Computed values

* CoNiPtSi3 (space group Pmm2), [100] axis strained uniaxially by -1.2%: MVS electronic density of states near the Fermi level (within about 0.2 eV) 0.523 states/eV per atom